DFT results

| formula | symmetry | case | theory | remark | result |
|---|---|---|---|---|---|
| SiGe7 | Amm2 | -1% uniaxial strain along [010] | PET-MAD-S 1.6 (machine-learned potential) | - | atomic volume 22.4 Å³/atom |
| PtAuIn4 | R-3m | - | GGA-PBE | - | near-Fermi-level density of states (DOS, window half-width ≈ 0.2 eV) 0.344 states/eV per atom |
| Cu3 Mn5 | #139 | - | MACE-MPA-0 (machine-learned potential) | not the ground state; without LO-TO splitting | ω_max(Γ) 244 cm^-1 |
| Al1 Ga1 N2 | #156 | (0001) in-plane biaxial strain of +0.5% | PBE+D3(BJ) | - | calculated smallest direct gap 2.886 eV |
| Cd1 Ge1 O6 Si1 Zn1 | #146 | under uniaxial strain of +3% in the [0001] direction, other dimensions fixed | GGA-PBEsol | - | energy difference ΔE with respect to the unstrained lattice 4.367 meV atom⁻¹; uniaxial stress (tension positive) 3.939 GPa |
| B1 In1 P2 | #160 | P = 4.5 GPa | GGA-PBEsol | - | atomic volume 16.9 Å³/atom |
| Ag1 F2 H1 | #166 | lattice fixed to that of NaHF2 | GGA-PBE | - | mean nearest-neighbour distance 1.431 angstrom; ⟨dNN⟩ (Ag site, 6-fold coordination) 2.363 angstrom |
| Al1 N4 Sc3 | #139 | (001) in-plane biaxial strain of +0.5% | r²SCAN | - | lowest ω_opt(Γ) (< 0 if imaginary) -125.0 cm^-1 |
| Ge1 S3 Se1 Sn1 | #46 | (001) in-plane biaxial strain of -1.5% | r²SCAN | - | lattice constant a 7.428 angstrom; length of lattice vector b 10.05 angstrom; unit-cell edge length c 7.103 angstrom; theoretical density 4.588 g cm⁻³; mean nearest-neighbour distance 2.466 angstrom; d_min(Se–first shell) 2.541 angstrom |
| Au2 Mg1 P1 | #62 | lattice fixed to that of MgNi2P | r²SCAN | - | near-Fermi-level density of states (DOS, window half-width ≈ 0.4 eV) 0.265 states/eV per atom |
| Cd2BiCl | R3m | - | GGA-PBE | - | theoretical density 5.319 g cm⁻³; mean nearest-neighbour distance 2.849 angstrom; lattice constant a 4.888 angstrom; ⟨dNN⟩ (Cd site, 4-fold coordination) 2.905 angstrom |
| Al2 C1 S1 | #160 | under uniaxial strain of +1% in the [1-100] direction, other dimensions fixed | PET-OMAD-S (machine-learned potential) | - | lowest ω_opt(Γ) (< 0 if imaginary) 146.2 cm^-1 |
| Al2 Bi1 La1 O6 | #155 | - | GGA-PBE | - | lattice constant a 5.419 angstrom; unit-cell edge length c 13.15 angstrom; theoretical density 7.414 g cm⁻³; mean nearest-neighbour distance 2.030 angstrom |
| Mg3 S4 Zn1 | #12 | (010) in-plane biaxial strain of +1.2% | r²SCAN | - | atomic volume 17.5 Å³/atom |
| F1 I1 Pb1 | - | 2D slab, biaxial strain ε∥ = +0.75% | GGA-PBE | without LO-TO splitting | ω_max(Γ) 313 cm^-1 |
| Mo3 W1 | #123 | - | PW91 | - | near-Fermi-level density of states (DOS, window half-width ≈ 0.2 eV) 0.579 states/eV per atom |